Simulation summary

Within r2SCAN + harmonic transition-state theory, N-vacancy defect near the interface between HfO2 and GaN(0001) (1.5 Å into the GaN from interface 1, the Ga face, (0001), of GaN against HfO2, total charge +2, reaction: H in the N vacancy → the vacancy + H on a nearby anion) (remark: one path at one site in one model; an end point may not be fully relaxed; the products have a lower arrangement; only H's modes are counted; no tunnelling; not checked against measurements) is found to have a kinetic isotope effect on the reverse rate, hydrogen over deuterium (at 125 °C) of 4.4 and a kinetic isotope effect on the reverse rate, hydrogen over deuterium (at 400 °C) of 2.5.

Within r2SCAN + harmonic transition-state theory, a regular As-As bond near the Al2O3/As-terminated In0.5Ga0.5As(001) interface (1.2 Å into the In0.5Ga0.5As from interface 1, the upper As-terminated (001) face of In0.5Ga0.5As against Al2O3, total charge 0, reaction: among the atoms of As-As + NH3, a step that breaks As-Al, O-Al and N-H and forms As-H) (remark: one path at one site in one model; a more direct path may be much lower; the products have a lower arrangement; only H's modes are counted; no tunnelling; not checked against measurements) is found to have a kinetic isotope effect on the reverse rate, hydrogen over deuterium (at 125 °C) of 2.2 and a kinetic isotope effect on the reverse rate, hydrogen over deuterium (at 400 °C) of 1.8.